Computed values

compound	symmetry	system	functional	remark	result	measured
orthorhombic HfZrC	Pmn2$_{1}$	-	PET-OMat-S (machine-learned potential)	without LO-TO splitting	highest phonon wavenumber at q = 0 (without LO–TO splitting) 591 1/cm	-
AgCu2SbTe4	I-42m	-	TASK	-	average DOS within approximately ±0.2 eV of the Fermi level 0.130 states/eV per atom	-
orthorhombic CsRbSn$_{2}$F$_{6}$	Amm2	-	r2SCAN	-	orientationally averaged effective hole mass (harmonic average) 0.904 m0	-
LaBiSc2O6	No. 146	-	PBEsol	-	C$_{13}$ 70.51 GPa; C$_{33}$ 149.4 GPa; C$_{44}$ 64.60 GPa; Poisson's ratio (Voigt–Reuss–Hill average) 0.281; isotropic aggregate V$_{P}$ 5.648 km/s; speed of sound (shear waves, polycrystal) 3.117 km/s	-
cubic perovskite SrTiO$_{3}$	-	-	LDA+U	-	one-third of the trace of the high-frequency dielectric tensor 5.687; isotropically averaged refractive index n(λ → ∞) 2.385; optical anisotropy Δn (n$_{e}$ − n$_{o}$) 0.000	electronic permittivity 6.1 (from refractive index squared), refractive index 2.41 (visible light); SrTiO3 (phase not stated): size of the birefringence 0.0024 (single crystal, fully 18O-substituted, approximate low-temperature maximum, under 1.40 kV/cm along [110], rotating analyzer)
rhombohedral perovskite PrNiO$_{3}$	-	-	PBEsol	-	a-axis lattice constant 5.404 Å; unit-cell edge length c 12.61 Å; ρ$_{calc}$ 7.732 g/cc; average nearest-neighbor distance ⟨d$_{NN}$⟩ 1.998 Å; average bond length from Ni to its 6 closest atoms 1.929 Å	a = 5.458, c = 13.106 Å (rhombohedral perovskite, 773 K, powder diffraction)
orthorhombic HfZr$_{2}$Pt$_{3}$Sn$_{3}$	Amm2	-	r2SCAN	without LO-TO splitting	highest phonon wavenumber at q = 0 (without LO–TO splitting) 202 1/cm	-
cubic NbRuMo$_{2}$	F$\bar{4}$3m	-	HSE06	-	average DOS within approximately ±0.2 eV of the Fermi level 0.711 states/eV per atom; Hill shear modulus 115.1 GPa; isotropic Young's modulus in the Voigt–Reuss–Hill (VRH) scheme 303.0 GPa; C$_{11}$ 458.3 GPa; C$_{12}$ 183.7 GPa; C$_{44}$ 102.3 GPa	-
trigonal RbRhTe$_{2}$	P$\bar{3}$m1	-	PET-MAD-S 1.6 (machine-learned potential)	-	Hill shear modulus 27.00 GPa; isotropic Young's modulus in the Voigt–Reuss–Hill (VRH) scheme 67.62 GPa; C$_{11}$ 86.74 GPa; C$_{12}$ 29.48 GPa; C$_{13}$ 28.17 GPa; C$_{33}$ 67.35 GPa	-
NiCoS2	P-4m2	-	rVV10	not the ground state	atomic volume 17 Å³ per atom	-
monoclinic KHS	P2$_{1}$/m	(001) plane strained biaxially by +2.4%, remaining dimensions unchanged	HSE06	-	theoretical E$_{gap}$ 4.3 eV	-
orthorhombic V$_{3}$MoW	Cmcm	-	vdW-DF-cx	doubtful: it includes the strain energy of another functional's geometry	energy of mixing ΔE$_{mix}$ (reference states: V$_{3}$W$_{2}$ and V$_{3}$Mo$_{2}$, both in space group I4/mmm) 2.947 meV/atom	-
orthorhombic RuAsP	Pmn2$_{1}$	-	PBEsol	doubtful	orientationally averaged effective hole mass (harmonic average) 0.310 m0	-
cubic CsRbTe	F$\bar{4}$3m	-	r2SCAN	-	atomic volume 56 Å³ per atom	-
orthorhombic Ti$_{3}$MoC$_{3}$N	Amm2	-	AM05	-	average DOS within approximately ±0.2 eV of the Fermi level 0.369 states/eV per atom	-
monoclinic Sr$_{2}$Ag$_{3}$In	Cm	-	vdW-DF2	-	E$_{f}$ -0.4 eV per atom	-
Rh4As4Te3S	Cm	-	MACE-MPA-0 (machine-learned potential)	without LO-TO splitting	highest phonon wavenumber at q = 0 (without LO–TO splitting) 257 1/cm	-
trigonal Hf$_{2}$SnNbSe$_{8}$	P3m1	-	HSE06	-	average DOS within approximately ±0.4 eV of the Fermi level 0.169 states/eV per atom	-
orthorhombic Ti$_{5}$Ag	Cmmm	-	EAM (force field)	-	Hill shear modulus 32.00 GPa; isotropic Young's modulus in the Voigt–Reuss–Hill (VRH) scheme 86.67 GPa; Poisson's ratio (Voigt–Reuss–Hill average) 0.354; isotropic aggregate V$_{P}$ 5.149 km/s; speed of sound (shear waves, polycrystal) 2.447 km/s; Debye characteristic temperature from elastic data 312.8 K	-
Hg4SSeTe2	P3m1	-	rSCAN	doubtful: it includes the strain energy of another functional's geometry	E$_{f}$ -0.2 eV per atom	-
SrVF6	R-3m	+2% biaxial strain in the (11-20) plane	SevenNet-l3i5+D3(BJ) (machine-learned potential)	-	total energy per atom referenced to zero strain 1.869 meV/atom; direction-averaged in-plane stress σ$_{ip}$ (positive for tension) 1.042 GPa	-
trigonal HfSeTe	P3m1	under 6 GPa pressure	rVV10	-	frequency of the lowest Γ-point optical mode (negative values denote imaginary frequencies) 29.04 1/cm	-
NiPt5Fe2	I4/mmm	-	r2SCAN	-	ρ$_{calc}$ 16.77 g/cc; average nearest-neighbor distance ⟨d$_{NN}$⟩ 2.706 Å; a-axis lattice constant 5.480 Å; unit-cell edge length c 7.555 Å; average bond length from Ni to its 12 closest atoms 2.717 Å; average bond length from Pt to its 12 closest atoms 2.717 Å	-
triclinic ordered Si$_{0.25}$Ge$_{0.75}$O$_{2}$	P1	-	r2SCAN	-	atomic volume 16 Å³ per atom	-
rhombohedral CsRbPdH$_{2}$	R3m	-	r2SCAN	-	theoretical E$_{gap}$ 2.1 eV	-
orthorhombic BrCl	Cmcm	-0.5% (100) biaxial strain	PBEsol+D4	doubtful: it relaxed to a cell whose proportions differ from the given one's by over 8%	total energy per atom referenced to zero strain 0.151 meV/atom; direction-averaged in-plane stress σ$_{ip}$ (positive for tension) -0.161 GPa	-
tetragonal MgLaAuGe$_{2}$	I$\bar{4}$m2	-	LDA	-	E$_{f}$ -0.7 eV per atom	-
CoNi2	I4/mmm	+1% biaxial strain in the (001) plane	SevenNet-0 (machine-learned potential)	-	frequency of the lowest Γ-point optical mode (negative values denote imaginary frequencies) 166.9 1/cm	-
rhombohedral SrNiZnGa	R3m	-	HSE06	-	atomic volume 22 Å³ per atom	-
cubic Sr$_{2}$LuFeO$_{6}$	Fm$\bar{3}$m	-	HSE06	not the ground state	largest local magnetic moment (spin contribution) 2.740 μ_B	-
orthorhombic TiIrCu	Cmcm	lattice parameters set to ZrIrCu values	HSEsol+SOC	-	average DOS within approximately ±0.2 eV of the Fermi level 0.521 states/eV per atom	-
monoclinic HfGe$_{3}$S$_{2}$Se$_{6}$	Pm	-	BEEF-vdW	-	atomic volume 26 Å³ per atom	-